| crystal | space group | system | theory | remark | surface energy per unit area [J/m2] |
|---|---|---|---|---|---|
| matlockite-type BaFCl | - | (100) surface plane, 4.4 Å film | SevenNet-l3i5 (machine-learned potential) | - | 0.27 |
| BaGa4 | I4/mmm | (100) surface, 9.1 Å film | r²SCAN | - | 0.76 |
| Al₂CaO₄ | P2₁/m, monoclinic | (010) surface plane, 9.4 Å film | LDA | doubtful: it includes the strain energy of another functional's geometry | 1.24 |
| Mo₂W₂V₇ | C2/m, monoclinic | (100) surface plane, 5.4 Å film | PET-OMAD-S (machine-learned potential) | - | 3.24 |
| Zr₂Mn₂CGe₂ | I4/mmm, tetragonal | (100) surface plane, 3.8 Å film | PBEsol | - | 2.10 |
| WNb₂CN₂ | P6̄m2, hexagonal | (112̄0) surface plane, 8.8 Å film | r2SCAN+SOC | doubtful: it includes the strain energy of another functional's geometry | 2.88 |
| MgBaS₂ | Pmmn, orthorhombic | (010) surface plane, 12.5 Å film | mBEEF | doubtful: it includes the strain energy of another functional's geometry | 0.50 |
| Ga₅Ti₂ | P4/mbm, tetragonal | (100) surface plane, 4.5 Å film | HSE06 | doubtful: it includes the strain energy of another functional's geometry | 1.69 |